| crystal | case | theory | remark | highest occupied eigenvalue aligned to the electrostatic vacuum potential on the atom's side [eV] | energy of the lowest unoccupied state referenced to the atom-side vacuum level [eV] |
|---|---|---|---|---|---|
| Li on free-standing pristine 1L 1H-MoS<sub>2</sub> under +6% biaxial strain (tensile) | as adsorbed, periodic sheet model with 81 atoms | HSE06+rVV10 on r²SCAN+rVV10 geometries | the spin state depends on the k-mesh | -5.28 | -4.83 |
| one Sc atom on free-standing pristine monolayer InSe | where it lands, in a periodic sheet of 64 atoms | r²SCAN+rVV10 | - | -4.79 | -4.06 |
| Mn on free-standing pristine 1L h-BN under +6% biaxial strain (tensile) | as adsorbed, periodic sheet model with 72 atoms | r²SCAN+rVV10 | - | -4.43 | -2.67 |
| one Cs atom on free-standing monolayer 1H-MoSe2 with one Mo vacancy | where it lands, in a periodic sheet of 80 atoms | r²SCAN+rVV10 | - | -4.20 | -3.78 |
| Ca/1T-PtS<sub>2</sub> monolayer with one upper-face S monovacancy (one Ca atom, no substrate) | as adsorbed, incident from above, supercell with 47 atoms in the sheet | HSE06+rVV10 on r²SCAN+rVV10 geometries | - | -5.54 | -4.31 |
| one Sn atom on a free-standing trigonal-prismatic (1H) MoTe<sub>2</sub> monolayer missing one Te atom from its upper face | as adsorbed, incident from above, supercell with 62 atoms in the sheet | HSE06+rVV10 on r²SCAN+rVV10 geometries | - | -5.37 | -4.40 |
| free-standing h-BN monolayer with one six-membered ring removed, plus one Ca adatom | as adsorbed, periodic sheet model with 66 atoms | HSE06+rVV10 on r²SCAN+rVV10 geometries | - | -5.57 | -2.75 |
| single Sc atom on free-standing monolayer 1H-WSe<sub>2</sub> with a V_WSe3 vacancy complex (one W and three neighbouring Se, cut from the upper face) | as adsorbed, incident from above, supercell with 77 atoms in the sheet | HSE06+rVV10 on r²SCAN+rVV10 geometries | - | -5.32 | -4.64 |
| one Re atom on an unsupported 1H-MoS<sub>2</sub> monolayer in which a single Mo is replaced with Nb | as adsorbed, periodic sheet model with 81 atoms | HSE06+rVV10 on r²SCAN+rVV10 geometries | - | -5.43 | -4.26 |